Computed values

Calculations on an O atom (bonded to 4 Zn; 2.90 Å from the defect) at interstitial H (charge -1; as a hydroxyl; nearest metals Zn at 2.4 Å, Zn at 2.5 Å, Zn at 2.6 Å, Zn at 2.6 Å and Zn at 2.8 Å) in amorphous Ga-Zn oxide (Ga:Zn = 1:5) with LAK on r2SCAN geometries (remark: such values missed their lab check; a learned potential made the glass; it may ionize in a larger cell; metals trap two of the electrons, and in HSE06 such forms are almost never as stable as charge +1; includes a lasting rearrangement of the glass) yield a ¹⁷O NMR quadrupolar coupling parameter C_Q of -1.38 MHz.
Calculations on an O atom (bonded to 3 In; 1.91 Å from the defect) at interstitial H (charge +1; as a hydroxyl; nearest metals Ga at 2.4 Å, In at 2.6 Å, Ga at 2.6 Å, In at 2.9 Å and In at 2.9 Å) in amorphous In-Ga-Zn-O (In:Ga:Zn = 3:1:1) with LAK on r2SCAN geometries (remark: such values missed their lab check; a learned potential made the glass) yield a ¹⁷O NMR quadrupolar coupling parameter C_Q of 4.06 MHz.